First-principles data

| crystal | symmetry | system | theory | remark | computed E_g [eV] | observed |
|---|---|---|---|---|---|---|
| YCuP | #187 | (11-20)-oriented surface, 5.8 Å thick film | HSE06 hybrid DFT | - | 0.00 | - |
| Cd4Hg2MgZnTe8 | #1 | - | r²SCANh | - | 1.34 | - |
| CrPd8 | #139 | (100)-oriented surface, 8.2 Å thick film | PBEsol+DMFT | not the ground state | 0.00 | - |
| La2Ir2Pt2P3 | #119 | (100)-oriented surface, 4.1 Å thick film | r²SCAN+SOC | - | 0.00 | - |
| YZnGa3 | #107 | (100)-oriented surface, 12.5 Å thick film | HSE06 hybrid DFT | - | 0.00 | - |
| W2Mo3Se10 | #8 | nanosheet, 2 monolayers | HSE06+D3(BJ) | - | 1.74 | bulk Mo0.6W0.4Se2 (alloy, P63/mmc): smallest direct gap = 1.55 eV (single crystal, 300 K, A exciton transition energy, exciton binding not added, piezoreflectance) |
| Ag6InAl | #148 | (11-20)-oriented surface, 3.8 Å thick film | r2SCAN meta-GGA | - | 0.00 | - |
| Nb6WRh | #139 | (100)-oriented surface, 11.4 Å thick film | HSE12 | - | 0.00 | - |
| CrSCl | #59 | nanosheet, 1 monolayer | r2SCAN meta-GGA | - | 1.12 | - |
| Be2SnGeP4 | I-4 | - | HSE06 hybrid DFT | - | 1.66 | - |
| Sc3GeS2 | - | (001) film, about 11 Å thick ({110} on the underlying cubic axes) | HSE12s | - | 0.00 | - |
| Mg4ZnIn5 | #123 | (110)-oriented surface, 8.9 Å thick film | BEEF-vdW | - | 0.00 | - |
| MgSc2SnO6 | #164 | (10-10)-oriented surface, 11.6 Å thick film | HSEsol | - | 2.68 | - |
| Sr3GeO | Imma | - | r2SCAN meta-GGA | - | 0.45 | - |
| LiZnPO4 | #82 | (100)-oriented surface, 11.8 Å thick film | optB88-vdW | - | 3.92 | - |
| IrAg2CuAl4 | #156 | (11-20)-oriented surface, 6.3 Å thick film | HSE06 hybrid DFT | - | 0.00 | - |
| Au2CuZn4 | #166 | (0001)-oriented surface, 6.8 Å thick film | HSE06 hybrid DFT | - | 0.00 | - |
| Pt2B | - | (010)-cut slab, ca. 8 Å thick | r2SCAN meta-GGA | - | 0.00 | - |
| Mg2LaSnGe | - | (100)-cut slab, around 9 angstroms thick, outermost magnesium swapped out for cadmium | HISS | - | 0.00 | - |
| MgZrSb | - | (100) film, about 11 Å thick (on the ordered crystal's own axes) | HSE06 hybrid DFT | - | 0.00 | - |
| TaPd2 | #71 | (100)-oriented surface, 5.7 Å thick film | HSE06 hybrid DFT | - | 0.00 | - |
| TaRh3 | - | (0001)-cut slab, ca. 11 Å thick | HSE12s | - | 0.00 | - |
| KGaH | C2/m | - | SOGGA | - | 0.00 | - |
| WMoGe2Si2 | #123 | (110)-oriented surface, 6.9 Å thick film | DFT (PBEsol) | - | 0.00 | - |